Calculations on the (110) monoclinic MgFeSi2O6 surface [C2/c] (O termination above Fe, from the bulk band edges) with HSE06 yield an ionization potential (IP) of 6.04 eV.
Calculations on monoclinic Cr2P5O16 [P2/c] with r²SCAN yield a volume of 13.4 Å³/atom.
Calculations on a complex of magnesium on the silicon site and a nitrogen monovacancy in beta-silicon nitride with r²SCAN yield a transition level (1+/1−) above E_v of 0.65 eV, a double acceptor level (1−/2−) above E_v of 3.69 eV and a triple acceptor level (2−/3−) above E_v of 4.36 eV.
With r2SCAN with HSE06 band edges, we obtain for zirconium on the yttrium site in orthorhombic YMgInS4 [Imma] (in the growth that favours it most) (remark: further charges may be stable) a defect formation enthalpy with the Fermi energy at midgap of -0.92 eV.
With r2SCAN+rVV10, we obtain for a random alloy of ZnInAlTe4 [I-4] a volume of 31.9 Å³/atom.
With r2SCAN+rVV10 with HSE06 band edges, we obtain for a calcium monovacancy in hexagonal CaAgBi [P6_3mc] (in the growth that favours it most) a defect formation enthalpy with the Fermi energy at midgap of -0.04 eV.
Calculations on an interstitial copper atom in beta-tellurium dioxide [Pbca] (in the growth that favours it most) with r2SCAN+rVV10 with HSE06 band edges (remark: further charges may be stable) yield an E_f(q = +2, E_F = E_VBM) of -1.77 eV, an E_f(q = +1, E_F = E_VBM) of -0.44 eV and an E_f(q = -1, E_F = E_VBM) of 5.07 eV.
Calculations on a random alloy of Sc2S1.9Se1.1 [Fddd] with HSE06 yield a theoretical SOC-corrected band gap of 1.63 eV, a theoretical smallest direct gap of 1.75 eV, a theoretical band gap bowing parameter of 0.32 eV and a bowing parameter with spin-orbit coupling of 0.38 eV.
Calculations on the (001) orthorhombic Cs3HgBr5 surface [Pnma] (Br termination above Br and 2 Cs) with r2SCAN+rVV10 yield a change in distance of the outermost Br atoms from the slab midplane on relaxation of -0.05 Å.
With HSE06, we obtain for the (001) facet of litidionite (KNaCuSi4O10) (2 O termination above NaCu, from the bulk band edges) an ionization potential (IP) of 7.82 eV.
Calculations on β-gallium(III) selenide [Cc] with r2SCAN with HSE06 band edges yield a p-type limit of E_F − E_V of -0.02 eV and a depth of the n-type pinning level below E_C of 0.01 eV.
Calculations on fluorine on the oxygen site in monoclinic Sr2Bi2O2S3 [C2/m] with r2SCAN with HSE06 band edges yield a donor level (1+/0) above E_v of 1.56 eV and a donor level (1+/0) below E_c of 0.52 eV.
Calculations on the (110) tetragonal ScFe4Al8 surface [I4/mmm] (a half layer of Fe termination above 2 Al) with r²SCAN yield a direction-averaged surface stress (tensile positive) of 0.8 N/m.
Calculations on the (100) triclinic C10H18O4Sn2 surface [P-1] (H (out of H3C2O2) termination above H2C (out of H3C), H, C, Sn, 2 H, H (out of H3C), H4O, C, H3C, H2C2O2 (out of H3C2O2) and C, from the bulk band edges) with HSE06 yield an ionization potential (IP) of 5.88 eV.
With HSE06, we obtain for W_i diffusion in trigonal germanium dioxide (GeO2) [P3_121] (α-quartz, +2 charge state) (remark: r2SCAN's barrier changed by +0.51 eV from the smaller supercell to the larger, so it may not be converged in the cell's size; In r2SCAN a form with the displaced host atom further from the guest, or the host further rearranged, lies up to 0.1 eV below the lowest compact form) a migration energy along [0 0 1] of 1.61 eV.
Calculations on a phosphorus monovacancy in rhombohedral CdGaPS [R3m] with r2SCAN with HSE06 band edges (remark: further charges may be stable) yield a double acceptor level (1−/2−) above E_v of 1.86 eV and a double acceptor level (1−/2−) below E_c of 0.27 eV.